CoPd₂Au₂Cu [#6] was studied in DFT (PBE), where its degree of spin polarisation around E_F equals -58.37 % and its highest spin magnetic moment among all atomic sites equals 1.967 Bohr magnetons.